DFT results

We ran r2SCAN meta-GGA on Pt6VTa (Cmmm, #65) and found that its mean interatomic distance between tantalum and its 12 nearest neighbouring atoms is 2.785 Å.